Calculated properties

Compound; Space group; System; Functional; Remark; Result
fluorinated α-Al₂O₃(0001), θ(F) = 15.3 nm⁻²; -; ligand transfer F* + Ga(NMe2)3 → NMe2* + GaF(NMe2)2, which hands NMe2 to a top Al atom (originally bonded to 3 O and 3 F), 1.37 nm² cell; r2SCAN+rVV10; not checked against measurements; "adsorption energy before reaction (negative if bound) -0.65 eV; ΔE_rxn (separated reactants → separated products, lowest-energy surface configuration found) 1.27 eV"
interstitially incorporated La in amorphous Ni₅₀Ta₅₀; -; relaxed from the largest voids, mean over sites; PBEsol on r2SCAN geometries; "not checked against measurements; a learned potential made the glass"; "solution energy with bulk lanthanum as the reference state 2.49 eV; E_sol at the TS of the minimum-barrier hop (vs. bulk La) 4.27 eV"
non-crystalline SnO₂; -; reaction Sn-O + H2 → Sn-H + H-O of one molecule with one Sn-O bond, at one 1.93 Å bond picked for a low transition state and for a low product, with the attacked Sn bonded to 5 O, and the leaving O to 2 Sn at an angle of 128° to the bond, with the molecule beside it, before it reacts; r2SCAN+rVV10; a learned potential made the glass; "net charge on the attacked Sn by Bader partitioning 2.52 e; leaving O Bader charge -1.24 e; net atomic charge of the molecule's attacking H from Bader analysis -0.12 e; net atomic charge of the transferred H from Bader analysis 0.13 e"
diamond (carbon); -; boron-nitrogen pair (BC–NC), charge -1, spin 1/2, about Cs symmetry, nucleus: B with 1 N at 1.52 Å and 3 C at 1.57 to 1.59 Å, part of the defect, 2.73 Å from the atom with the most spin; PBEsol on HSE06 geometries; -; "isotropic ¹¹B hyperfine coupling constant -0.86 MHz; dipolar hyperfine coupling T of ¹¹B (A∥ = a_iso + 2T) 1.31 MHz; e²qQ/h for ¹¹B 1.09 MHz; site spin magnetisation (Voronoi-cell integration) 0.002 electrons"
aqueous [Ce(C4H2O4)(H2O)8]⁺; -; "capped square antiprismatic, doublet, ligand bound by 1 carboxyl O; ligand, in any protonation state: maleate"; B3LYP-D4/C-PCM with 12 explicit outer waters; -; "avg. d(Ce–O_carboxyl) 2.456 Å; mean Ce–O(aqua) distance 2.634 Å; number of hydrogen bonds donated to outer-sphere water molecules 10; number of hydrogen bonds donated to the solute by outer-shell water molecules 6"
non-crystalline Si₂N₂O; -; reaction Si-N + H2S → Si-SH + H-N of one molecule with one Si-N bond, at one 1.73 Å bond picked as typical, with the attacked Si bonded to 1 O and 3 N, and the leaving N to 3 Si at angles of 108° and 111° to the bond; transition-state theory on r2SCAN+rVV10; "not checked against measurements; a learned potential made the glass; the attacked bond doesn't fully break; no tunnelling or back reaction"; common logarithm of the preexponential factor A in s⁻¹ (T = 900 °C, zero-point contribution included) 12.4
layered hexagonal AlN co-doped with 16.7 cat% Mg and 16.7 cat% Hf, held flat; -; clamped to the wurtzite phase's (0001) plane at -2% biaxial strain, one quasi-random Al32Mg8Hf8N48 cell; HSE06 on r2SCAN+rVV10 geometries; this method missed its lab check; calculated Eg (counting any defect levels) 2.02 eV
hexagonal La2O3; P-3m1; F on O's site next to N on O's site, charge -1, spin 1/2, on the O site with 6 La at a mean 2.73 Å and the O site with 4 La at a mean 2.39 Å, about Cs symmetry, nucleus: F with 6 La at 2.73 to 2.87 Å and 5 O at 3.02 to 3.10 Å, part of the defect, 5.04 Å from the atom with the most spin; DD-PBE0 on HSE06 geometries; "this charge is never the stable one; the defect's images may have set the spin's place"; "isotropic ¹⁹F hyperfine coupling constant -0.47 MHz; anisotropic hf coupling A_aniso of ¹⁹F (A∥ = A_iso + 2A_aniso) 2.49 MHz; site spin magnetisation (Voronoi-cell integration) 0.015 electrons"
amorphous SrTiO3; -; reaction Sr-O + NH3 → Sr-NH2 + H-O of one molecule with one Sr-O bond, at one 2.54 Å bond picked for a low transition state, with the attacked Sr bonded to 6 O, and the leaving O to 1 Ti and 3 Sr at angles of 98°, 109° and 133° to the bond; PBE0-D3(BJ) on r2SCAN+rVV10 geometries; "not checked against measurements; a learned potential made the glass; other bonds change too; the search is unsure in glasses with a metal"; E(pre-reaction complex) − E(empty glass) − E(free molecule) -0.36 eV
BAs (F-43m) with O on 3.12% of the As sites (1.1×10²¹ cm⁻³); -; periodic array of neutral dopants, at the undoped r2SCAN lattice, site symmetry mm2, no spin-orbit coupling; HSE06 on r2SCAN geometries; "not checked against measurements; another form is close in energy, and other methods may prefer it; one dopant per cell can't show mixed charge states"; host-band free-carrier count per dopant 0.00
Sn–N bond cleavage in SnF₃-NHSn(OH)₃ (a cluster model of an oxidized tin nitride surface) by HF₂⁻ in aqueous solution; -; 3 further explicit waters, etchant at 1 mol/L, a path on which the metal first binds the new group; PBE0-D3(BJ)/SMD//B3LYP-D4; "this method missed its lab check; includes the metal's uptake of water; the metal may hold too few waters; forms with a further bridge, which can be much lower, were left out"; G_rel of the product complex (25 °C, reference: infinitely separated reactants) -226.8 kJ/mol
rock-salt GaN co-doped with 16.7 at.% Li and 16.7 at.% Ta (cation basis); -; stress-free, one quasi-random Ga32Li8Ta8N48 cell; r2SCAN+rVV10; -; "mean Ga charge state from Bader partitioning, positive for electron loss 1.73 e; mean Ta charge state from Bader partitioning, positive for electron loss 2.63 e; mean Li charge state from Bader partitioning, positive for electron loss 0.89 e; mean N charge state from Bader partitioning, positive for electron loss -1.74 e"
C dangling bond back-bonded to three Si atoms near the Al₂O₃/4H-SiC(0001) interface; -; 0.9 Å into the 4H-SiC from interface 2, the C face, (000-1), of 4H-SiC against Al2O3, total charge 0, reaction: C-H + H′2 → C-H′ + HH′; DFT (r2SCAN); "one path at one site in one model; only H's modes are counted; the same calculation in HSE06 missed its lab check"; "ΔE_ZPE‡ (forward, H) -0.129 eV; ZPE correction to the forward barrier (D) -0.091 eV; ΔZPE‡_rev (H) -0.130 eV; ZPE correction to the reverse activation energy (D) -0.092 eV; reaction-energy shift from zero-point motion for ¹H 0.001 eV; ZPE correction to the reaction energy (D) 0.001 eV"
substitutional chlorine impurity (Cl_O) in amorphous In-Ga-Zn-O of composition In:Ga:Zn = 1:1:4; -; at an O site originally bonded to Zn at 1.91 Å, Zn at 1.92 Å, In at 2.08 Å, Fermi level at the conduction band minimum, against ½Cl2 and ½O2; DFT (r2SCAN); "a learned potential made the glass; not checked against measurements; one site in one model; includes a lasting rearrangement of the glass"; formation energy of the defect in the +1 charge state 0.25 eV
reaction 5 Ti(CH3CH(CH3)O)4(g) + 3 SiH4(g) → Ti5Si3(s) + 20 CH3C(CH3)O(g) + 16 H2(g); -; -; ωB97M-V with measured sublimation enthalpies and rev-vdW-DF2's formation energy of the solid; this method missed its lab check; reaction enthalpy at 298 K 23.36 eV
S-decorated V_O near the interface between the (100) face of orthorhombic Hf₀.₅Zr₀.₅O₂ and amorphous SiO₂; -; 0.7 Å into the orthorhombic Hf0.5Zr0.5O2 from interface 1; hybrid DFT (HSE06); "one site in one model; this method missed its lab check"; isotropic S-33 hyperfine coupling constant of the atom with the largest spin density, charge state +1 58.5 MHz
amorphous oxide of Ga and Zn in the atomic ratio 5:1; -; "Ga atom (neighbours O at 1.82, 1.83, 1.86 and 1.89 Å; nearest metal Ga at 2.90 Å; 4.24 Å from the defect) at an O vacancy with one H 2.5 Å away (charge 0; as H on metal; the missing O was bonded to 2 Ga and 1 Zn; the metals nearest to the vacant site are Ga at 1.7 Å, Ga at 1.8 Å, Zn at 2.4 Å, Ga at 2.9 Å and Ga at 3.1 Å)"; HSE06 on r2SCAN geometries; "not checked against measurements; a learned potential made the glass; this method's Ga and In couplings were 30 to 70% too small in two measured radicals; the isotropic part lacks core polarization; this form is never the stable one in HSE06"; "⁶⁹Ga isotropic hyperfine coupling constant 20.7 MHz; smallest-magnitude principal component of the ⁶⁹Ga HFC tensor 18.7 MHz; intermediate-magnitude principal value of the ⁶⁹Ga hyperfine tensor 19.3 MHz; ⁶⁹Ga HFC tensor principal value of greatest magnitude 24.0 MHz"
amorphous oxide of Ga and Zn in the atomic ratio 1:5; -; "Zn atom (bonded to 4 O; 2.46 Å from the defect) at interstitial H (charge +1; as a hydroxyl; nearest metals Zn at 2.5 Å, Ga at 2.5 Å, Zn at 2.5 Å, Zn at 2.6 Å and Zn at 2.7 Å)"; HSE06 on r2SCAN geometries; "such values missed their lab check; a learned potential made the glass"; zinc-67 quadrupolar coupling C_Q 25.0 MHz
zinc-blende ZnS(110) with one H₂S per outermost Zn, two thirds intact and one third as SH + H; -; "surface S atom (bonded to 2 H, and to Hf of the adsorbate; donating an H bond to S; 1.6 Å above the adsorbate-free surface's top heavy atom) beside reacted HfCl4 (turned into Cl4H2HfS (with H2S from the slab, on S and Zn)), coverage 0.82 per nm²"; PBEsol ΔSCF on r2SCAN+rVV10 geometries; "its lab check passed, but had no case like this; the surface is metastable, as it has a lower form; other products may be lower"; "S 2p3/2 BE (vs. E_vac of the adsorbate-free surface, one-point calibration to experiment) 168.56 eV; sulfur 2p3/2 core-electron binding energy shift (ΔCEBE) from the same level in the substrate 2.09 eV"
SiC (polytype 3C, space group F-43m, dopant Se, C-site dopant occupancy 6.25%, concentration 3.0×10²¹ cm⁻³); -; periodic array of neutral dopants, at the undoped r2SCAN lattice, no spin-orbit coupling; LAK on r2SCAN geometries; not checked against measurements; calculated undoped host band gap 2.134 eV
amorphous oxide with a metal composition of In:Ga:Zn = 1:4:1; -; "O atom (bonded to 2 Ga and 1 Zn; 3.65 Å from the defect) at an O vacancy holding two H (charge +2; as one H on metal and a hydroxyl; the missing O was bonded to 1 In, 1 Ga and 1 Zn; nearest metals Ga at 2.1 Å, Zn at 2.2 Å, In at 2.7 Å, Ga at 2.8 Å and Zn at 3.1 Å)"; DFT (r2SCAN); "such values missed their lab check; a learned potential made the glass"; "¹⁷O quadrupole coupling constant (C_Q) 5.39 MHz; electric field gradient asymmetry parameter 0.41"
Ge(100)-(2×1), with one OH and one H on each dimer, and every OH on the same side of the row; -; "Ti atom (in C9H21O3Ti; bonded to 3 O, and to O of the surface) of the adsorbed product of the step O-H* + Ti(OiPr)4 → O-Ti(OiPr)3* + iPrOH, coverage 0.78 per nm²"; r2SCAN ΔSCF on r2SCAN+rVV10 geometries; "not checked against measurements; the product may have lower forms; less sure for a transition metal in a compound"; initial-state part of the Ti 2p3/2 shift (relative to Ti bonded to 4 O in gaseous Ti(OiPr)4) 0.65 eV
rutile titanium dioxide; -; gold incorporated on the titanium sublattice (AuTi), net spin 1 μB at charge 0 and 0 μB at charge -1, in a metastable form at charge 0 and -1; DFT (r2SCAN); "one charge is never the lowest (negative U); depends on the cell's size; the host also self-traps holes; a lower state was found; from an extrapolated curve; such barriers missed their lab check, and real ones can be far lower"; classical h⁺ capture barrier (CCD curve crossing, q_initial = -1) 0.00 eV
ferroelectric orthorhombic hafnium oxide; -; carbon-yttrium pair (CO–YHf), in its lowest form at each charge; DFT (r2SCAN); "the supercell may bias an open shell's anisotropy; not checked against measurements"; "strain derivative of the formation energy in charge state 0 under tensile biaxial strain in the (001) plane -388 meV/%; strain derivative of the defect formation energy under uniaxial tension along [100], charge state 0 -134 meV/%"